Computed values

Within G0W0@ωB97X-D3(BJ)//ωB97X-D3(BJ), gaseous Mo(EtCp)(CO)2 (name: dicarbonyl(ethylcyclopentadienyl)molybdenum) (remark: not checked against measurements) is found to have a binding energy of the occupied level numbered 1 from the HOMO, degenerate sets counted once of 7.0 eV, a binding energy of the occupied level numbered 2 from the HOMO, degenerate sets counted once of 7.3 eV, a binding energy of the occupied level numbered 3 from the HOMO, degenerate sets counted once of 7.6 eV, a binding energy of the occupied level numbered 4 from the HOMO, degenerate sets counted once of 9.4 eV, a binding energy of the occupied level numbered 5 from the HOMO, degenerate sets counted once of 9.6 eV and a binding energy of the occupied level numbered 6 from the HOMO, degenerate sets counted once of 12.6 eV.